Q: What does transition-state theory on PBEsol with r2SCAN+rVV10's prefactor give for a single Ir adatom on Cu(110) (remark: the same calculation in r2SCAN+rVV10 missed its lab check on barriers; the adatom is metastable, as it's lower once it enters or rearranges the surface; the prefactor is assumed, and may be tenfold off)?
A: The rate constant kex(25 °C) per path for exchange with a surface atom is 4.4e+07 s⁻¹, the rate constant kex(100 °C) per path for exchange with a surface atom is 3.8e+08 s⁻¹, the rate constant kex(250 °C) per path for exchange with a surface atom is 4.5e+09 s⁻¹ and the rate constant kex(400 °C) per path for exchange with a surface atom is 1.8e+10 s⁻¹.